Calculated properties

According to r²SCAN+rVV10, a neutral vacancy in C (space group Fmmm) (24-atom cell, μi = μi(pure element)) (remark: doubtful: it includes the strain energy of another functional's geometry) has a ΔEf of 7.96 eV. Experimentally, C (graphite, P63/mmc) has a vacancy formation energy of 7 eV (experimental estimate). According to PET-OMat-S+D3(BJ) (machine-learned potential), neutral copper on the selenium site in Cu3BiSe2O8Cl (space group Pmmn) (30-atom cell, μi = μi(pure element)) has a ΔEf of 2.62 eV. At the PET-MAD-S 1.6 (machine-learned potential) level, a neutral C interstitial in Be (space group P63/mmc) (36-atom cell, from the pure elements) shows a ΔEf of 3.19 eV. At the vdW-DF-C09 level, a neutral titanium vacancy (site 1 of 2) in KLaTi2O6 (space group Cm) (30-atom cell, μi = μi(pure element)) (remark: doubtful: it includes the strain energy of another functional's geometry) shows a ΔEf of 14.99 eV. According to PET-MAD-S 1.6 (machine-learned potential), a neutral Ru-on-Si antisite (next to 4 Ir) in RuIr2Si6 (space group P-3m1) (36-atom cell, from the pure elements) (remark: doubtful: it relaxed to a cell whose proportions differ from the given one's by over 8%) has a ΔEf of 1.36 eV. According to r²SCAN, neutral arsenic on the niobium site in NbAsP (space group C2/m) (36-atom cell, μi = μi(pure element)) (remark: doubtful: it includes the strain energy of another functional's geometry) has a ΔEf of 4.44 eV. At the PBE level, a neutral chromium vacancy (site 2 of 3) in Cr2S3 (space group R-3) (in the chromium-rich limit, using a cell of 30 atoms) (remark: doubtful: it includes the strain energy of another functional's geometry) shows a ΔEf of 2.60 eV. According to r²SCAN, a neutral bromine interstitial in SrHBr (space group P4/nmm) (24-atom cell, μi = μi(pure element)) (remark: doubtful: a label or description may not fit the structure that was computed) has a ΔEf of 0.77 eV. According to SevenNet-l3i5 (machine-learned potential), neutral copper in an interstitial position in 4H-Ge (32-atom cell, μi = μi(pure element)) has a ΔEf of 1.18 eV. According to PBEsol, a neutral C interstitial in W2MoSi6 (space group Fmmm) (27-atom cell, from the pure elements) (remark: doubtful: it includes the strain energy of another functional's geometry) has a ΔEf of 4.26 eV. According to SevenNet-0+D3(BJ) (machine-learned potential), a neutral indium vacancy (next to 1 Ga and 3 S) in In2Ga2S3Se (space group P3m1) (32-atom cell, μi = μi(pure element)) has a ΔEf of 2.22 eV. At the PBEsol level, a neutral thorium vacancy (next to 4 Ge and 3 Si) in Th2SiGe (space group Pmc21) (32-atom cell, μi = μi(pure element)) shows a ΔEf of 3.48 eV. According to PBEsol, a neutral calcium vacancy in CaMn2Te3 (space group P-3m1) (24-atom cell, μi = μi(pure element)) (remark: not the ground state) has a ΔEf of 2.61 eV. At the LDA level, a neutral Ga-on-P antisite in Ga2AsP (space group P-4m2) (32-atom cell, from the pure elements) (remark: doubtful) shows a ΔEf of 2.10 eV. At the r²SCAN+D3(BJ)-ATM level, a neutral oxygen vacancy (next to 2 Nb) in Sr2TiNbO6 (space group P4/mmm) (30-atom cell, μi = μi(pure element)) (remark: doubtful: it includes the strain energy of another functional's geometry) shows a ΔEf of 6.51 eV. According to WC, neutral hydrogen in an interstitial position in InGaAl2O6 (space group Cm) (30-atom cell, μi = μi(pure element)) (remark: doubtful: it includes the strain energy of another functional's geometry) has a ΔEf of 1.13 eV. According to PBEsol, neutral copper in an interstitial position in La2Y2Lu2O9 (space group P3m1) (45-atom cell, μi = μi(pure element)) (remark: doubtful: it includes the strain energy of another functional's geometry) has a ΔEf of 3.80 eV. According to MACE-MPA-0 (machine-learned potential), a neutral nickel vacancy in B20 NiSi (in the silicon-rich limit, using a cell of 32 atoms) has a ΔEf of 0.37 eV. At the PBE level, a neutral zinc vacancy in CdZnS2 (space group P3m1) (36-atom cell, μi = μi(pure element)) shows a ΔEf of 3.95 eV. According to PBEsol, a neutral O interstitial in CdZnO2 (space group Pmm2) (under +1% of biaxial strain in the (100) plane (on the ordered crystal's own axes), 32-atom cell, from the pure elements) (remark: doubtful: it includes the strain energy of another functional's geometry) has a ΔEf of 0.79 eV. At the PET-OMat-S (machine-learned potential) level, a neutral nitrogen interstitial in InGaN2 (space group Cm) (36-atom cell, μi = μi(pure element)) shows a ΔEf of 3.06 eV. According to LAK, a neutral zirconium vacancy in ZrTi3N4 (space group Pm-3m) (32-atom cell, μi = μi(pure element)) (remark: doubtful: it includes the strain energy of another functional's geometry) has a ΔEf of 2.19 eV. At the PET-OMat-S (machine-learned potential) level, a neutral tin interstitial in Sc2Au2SnGe (space group P-4m2) (24-atom cell, μi = μi(pure element)) shows a ΔEf of 1.87 eV. At the optB88-vdW level, a neutral tantalum vacancy in WTaS4 (space group P-3m1) (48-atom cell, μi = μi(pure element)) (remark: doubtful: it includes the strain energy of another functional's geometry) shows a ΔEf of 5.14 eV. At the PBEsol level, a neutral germanium vacancy in Ge3N4 (space group I-43d) (in the nitrogen-rich limit, using a cell of 28 atoms) shows a ΔEf of 7.98 eV. According to r²SCAN, a neutral Si vacancy (site 2 of 4) in ZrTiSi4 (space group Amm2) (30-atom cell, from the pure elements) has a ΔEf of 0.80 eV. At the PET-OMat-S+D3(BJ) (machine-learned potential) level, a neutral gallium vacancy (site 2 of 3) in InGa3Te4 (space group P3m1) (32-atom cell, μi = μi(pure element)) shows a ΔEf of 1.82 eV. At the r²SCAN level, a neutral selenium interstitial in Sn3SSeTe (space group P3m1) (24-atom cell, μi = μi(pure element)) shows a ΔEf of 1.87 eV. At the WC level, a neutral oxygen vacancy (site 2 of 4) in andalusite (Al2SiO5) (32-atom cell, μi = μi(pure element)) (remark: doubtful: it includes the strain energy of another functional's geometry) shows a ΔEf of 5.75 eV. According to SevenNet-l3i5 (machine-learned potential), a neutral silicon vacancy in FeSi-type RuSi (space group P213) (in the silicon-rich limit, using a cell of 32 atoms) has a ΔEf of 2.35 eV. According to PBEsol, a neutral Mg-on-Sn antisite in MgCuSn (space group F-43m) (24-atom cell, from the pure elements) has a ΔEf of 0.85 eV. According to PET-OMat-S (machine-learned potential), a neutral Cu vacancy (site 2 of 3) in PtCu3Al8 (space group C222) (36-atom cell, from the pure elements) has a ΔEf of 0.76 eV.